Computed values

formula, space group, case, theory, remark, defect formation energy [eV]
InSb5Te9, P3m1, "neutral Te vacancy (site 3 of 9), 45-atom cell, from the pure elements", PET-MAD-S 1.6 (machine-learned potential), doubtful: it includes the strain energy of another functional's geometry, 1.63